Calculated properties

[optB88-vdW] Mg3Ge2CN6 in C2/m (remark: doubtful: it includes the strain energy of another functional's geometry): ΔH_mix relative to MgCN2 (R-3m) and MgGeN2 (R-3m) = 294.8 meV/atom
[DFT (r2SCAN)] Mg3GeC2N6 in C2/m (remark: doubtful: the cell and its end members may not have kept one structure): ΔH_mix relative to MgCN2 (R-3m) and MgGeN2 (R-3m) = 201.7 meV/atom